Calculated properties

DFT-PBE run on ordered Nb0.5Ta0.5C(110) slab (space group P4/mmm, no. 123), slab thickness = 6.7 Å finished: surface formation energy = 1.6 J/m²
DFT-PBEsol run on NaBiF6(001) slab (space group Fm-3m, no. 225), slab thickness = 4.3 Å finished: surface formation energy = 0.1 J/m²
DFT-PBEsol run on InBr (space group Cmcm), (010) surface, 18.1 Å film finished: surface formation energy = 0.1 J/m²
DFT-PBE run on WMo2(001) slab (space group Fmmm, no. 69), slab thickness = 20.0 Å (remark: doubtful: it includes the strain energy of another functional's geometry) finished: surface formation energy = 3.0 J/m²